Simulation summary

Sr2Pt3GaAl4 (P-4m2) | r2SCAN meta-GGA | interband ε2 (3 eV) 5.0 | interband ε2 (5 eV) 6.1
PdTe (R-3m) | r²SCAN+rVV10 | interband ε2 (0.5 eV) 53 | interband ε2 (0.75 eV) 37 | interband ε2 (1 eV) 34 | interband ε2 (1.25 eV) 33 | interband ε2 (1.5 eV) 28 | interband ε2 (2 eV) 10
La2Ni3SnGe4 (P-4m2) | r2SCAN meta-GGA | interband ε2 (3 eV) 13 | interband ε2 (5 eV) 12
TiPdPtCu (F-43m) | r2SCAN meta-GGA | interband ε2 (3 eV) 16 | interband ε2 (5 eV) 9.1
ordered Ba0.5Sr0.5FeO3 (P4/mmm) | r²SCAN+U | interband ε2 (3 eV) 8.9 | interband ε2 (5 eV) 0.73
tetragonal GeAs | r2SCAN meta-GGA | interband ε2 (3 eV) 22 | interband ε2 (5 eV) 8.9
Ba2Ag3In (Cm) | r2SCAN meta-GGA | interband ε2 (0.5 eV) 64 | interband ε2 (0.75 eV) 52 | interband ε2 (1 eV) 38 | interband ε2 (1.25 eV) 27 | interband ε2 (1.5 eV) 20 | interband ε2 (2 eV) 14
ScZr2SnC (P4/mmm) | r2SCAN meta-GGA | interband ε2 (0.5 eV) 20 | interband ε2 (0.75 eV) 21 | interband ε2 (1 eV) 20 | interband ε2 (1.25 eV) 18 | interband ε2 (1.5 eV) 18 | interband ε2 (2 eV) 20
EuMn7O12 (Im-3) | r²SCAN+U | interband ε2 (0.5 eV) 13 | interband ε2 (0.75 eV) 12 | interband ε2 (1 eV) 9.6 | interband ε2 (1.25 eV) 5.2 | interband ε2 (1.5 eV) 3.3 | interband ε2 (2 eV) 2.3
ZrPdSi (Pnma) | r2SCAN meta-GGA | interband ε2 (3 eV) 15 | interband ε2 (5 eV) 8.3
Mg2ScTa3N6 (C2/m) | r2SCAN meta-GGA | interband ε2 (3 eV) 6.7 | interband ε2 (5 eV) 2.8
Nb6InSb (Pm-3) | r2SCAN meta-GGA | interband ε2 (0.5 eV) 100 | interband ε2 (0.75 eV) 56 | interband ε2 (1 eV) 38 | interband ε2 (1.25 eV) 37 | interband ε2 (1.5 eV) 34 | interband ε2 (2 eV) 25
TmCu2In (Fm-3m) | r2SCAN meta-GGA | interband ε2 (0.5 eV) 18 | interband ε2 (0.75 eV) 14 | interband ε2 (1 eV) 25 | interband ε2 (1.25 eV) 25 | interband ε2 (1.5 eV) 21 | interband ε2 (2 eV) 16
ScPdAg2 (F-43m) | r2SCAN meta-GGA | interband ε2 (0.5 eV) 96 | interband ε2 (0.75 eV) 26 | interband ε2 (1 eV) 8.1 | interband ε2 (1.25 eV) 3.7 | interband ε2 (1.5 eV) 2.1 | interband ε2 (2 eV) 2.3
Sr4AlSi3 (Pmm2) | r2SCAN meta-GGA | interband ε2 (3 eV) 11 | interband ε2 (5 eV) 6.4
V4SnC2Sb (P-6m2) | r2SCAN meta-GGA | interband ε2 (0.5 eV) 51 | interband ε2 (0.75 eV) 60 | interband ε2 (1 eV) 51 | interband ε2 (1.25 eV) 38 | interband ε2 (1.5 eV) 26 | interband ε2 (2 eV) 17